GaHg2NaS4 [I-42m], +2.25% equibiaxial strain in (001) / r²SCAN / average electron effective mass 0.14 m0
Ga2InTeSe2 [P3m1], +1% equibiaxial strain in (0001) / rev-vdW-DF2 / E_strain 1.336 meV/atom / ⟨σ_∥⟩ (tension positive) 0.789 GPa